compound  symmetry  theory  remark  E_f [eV per atom]
BiCd2Ca2K4Sb3  Fmm2  DFT-HSE06  -  -0.71
GaAl3Sc4O12  P-1  MACE-MPA-0 (machine-learned potential)  -  -3.25
ScCu3Ga2O6  P-3m1  DFT-PBEsol  -  -1.70
Ni3Ti4  P6/mmm  SCAN  doubtful: it includes the strain energy of another functional's geometry  -0.37